DFT results

We ran r2SCAN ΔSCF on a carbon-on-sulfur substitution next to a sulfur vacancy in molybdenite (MoS2) [P63/mmc] (2H polytype, at the measured lattice, charge 0, atom: Mo with 1 C at 1.96 Å and 4 S at 2.38 Å, 2.0 Å from the defect) (remark: such values missed their lab check, which had only other elements) and found that its Mo 3d binding energy shift with respect to the pristine bulk is -0.19 eV, its initial-state Mo 3d binding-energy shift with respect to the pristine crystal is -0.14 eV and its final-state term of the Mo 3d CLS (referenced to the defect-free bulk) is -0.05 eV.